- tetragonal KCu4S3 in P4/mmm: r²SCAN ω_max 305 cm⁻¹, centroid of the phonon DOS 150 cm⁻¹, Debye temperature from the first moment of the phonon density of states 288 K, width of the widest forbidden frequency range between phonon bands 17 cm⁻¹, zero-point energy 27.9 meV per atom, mass-specific isochoric heat capacity at 298 K 0.484 J/(g K)